PBE0-D3(BJ) predicts that gaseous LaEt3 has a La-C bond length (central atom to ligand) of 2.468 Å, an IAO atomic charge at the La center of 1.04 e and a QTAIM charge on the central La of 1.80 e.
ωB97X-D3(BJ) gives gaseous La(CF3)2 (name: bis(trifluoromethyl)lanthanum) (remark: the neutral has a lower form) a center–ligand internuclear distance R(La–C) of 2.571 Å and a C–La–C angle of 103 deg.
PBE0-D3(BJ) predicts that gaseous La(nPr)3 has a La-C bond length (central atom to ligand) of 2.472 Å, an IAO atomic charge at the La center of 1.01 e and a QTAIM charge on the central La of 1.82 e.
ωB97X-D3(BJ) gives gaseous LaMe2(OH) (name: hydroxodimethyllanthanum) a center–ligand internuclear distance R(La–C) of 2.511 Å, a La–O interatomic distance of 2.165 Å, a C–La–C angle of 108 deg and a θ_C-La-O of 111 deg.
ωB97X-D3(BJ) predicts that gaseous LaMe3⁻ (doublet, anion of: trimethyllanthanum) has a center–ligand internuclear distance R(La–C) of 2.552 Å and a C–La–C angle of 108 deg.